* dissociative electron capture by gaseous PtF5 to give PtF4⁻ and atomic fluorine: PBE0-D3(BJ)//ωB97X-D3(BJ) (remark: not checked against measurements) thermochemical threshold energy at 0 K -3.79 eV
* interfacial B in the Rh(111)/Si3N4(0001) coincidence interface (beta polymorph of Si3N4), one solute atom per 1.56 nm², matched at 25:3 surface cells, rotated by 30°, Si3N4 strained by 2% and 2%: RPBE (remark: the same calculation in r2SCAN missed its lab check; an idealized interface, with no sites tried inside the Si3N4) Rice-Wang change in the work of separation per solute atom (negative if embrittling) (solute on the Rh fracture surface) 0.53 eV